Task: estimate the DFT (PBEsol) result for TiNbCP (P4/mmm) (remark: doubtful).
Answer: elastic constant C12 180.0 GPa

Q: What does DFT (PBE) give for B2 MgAg (Pm-3m) (at 15 GPa)?
A: The density of states within about 0.2 eV of the Fermi level is 0.258 states/eV per atom, the mean Fermi velocity is 13.18 10⁵ m/s, the Drude plasma energy (mean over directions) is 8.944 eV and the resistivity times mean free path, ρλ (mean over directions) is 8.482 10⁻¹⁶ Ω m².

Task: estimate the DFT (PBEsol) result for MgCdSe2 (P3m1).
Answer: volume 27.2 Å³ per atom

Task: estimate the DFT (r2SCAN) result for Ta (Im-3m) (at 4 GPa).
Answer: density of states within about 0.2 eV of the Fermi level 1.238 states/eV per atom and mean Fermi velocity 6.274 10⁵ m/s

Q: What does DFT (PBEsol) give for Zn4Se3O (P-43m)?
A: The mean lattice thermal conductivity at 300 K is 7.274 W/(m K) and the mean lattice thermal conductivity at 300 K with a single isotope of each element is 7.526 W/(m K).

Task: estimate the DFT (PBEsol) result for GaBAs2 (P-4m2) (under biaxial strain of -1% in the (001) plane) (remark: without LO-TO splitting).
Answer: top optical phonon 613 cm⁻¹

Q: What does optB86b-vdW give for Mo2RhAl5 (P4/mmm)?
A: The volume is 14.9 Å³ per atom.

Q: What does LAK give for the potassium cadmium phosphide K4CdP2 (R-3m)?
A: The calculated smallest direct gap is 1.306 eV.

Q: What does DFT (PBEsol) give for the thallium yttrium sulfide TlYS2 (R-3m)?
A: The lowest optical phonon at the zone centre (negative if imaginary) is 50.80 cm⁻¹, the mean lattice thermal conductivity at 300 K is 2.173 W/(m K), the lattice thermal conductivity across the c axis at 300 K is 2.482 W/(m K), the lattice thermal conductivity along the c axis at 300 K is 1.553 W/(m K) and the mean lattice thermal conductivity at 300 K with a single isotope of each element is 2.180 W/(m K).

Task: estimate the rev-vdW-DF2 result for ordered In0.75Ga0.25N (R-3m).
Answer: volume 12.3 Å³ per atom

Task: estimate the DFT (PBEsol) result for YGa2 intermetallic (P6/mmm) (under biaxial strain of +3.6% in the (0001) plane, other dimensions fixed).
Answer: lowest optical phonon at the zone centre (negative if imaginary) 21.90 cm⁻¹

Q: What does DFT (PBEsol) give for C15 LaPt2 (Fd-3m)?
A: The energy of formation is -1.07 eV per atom.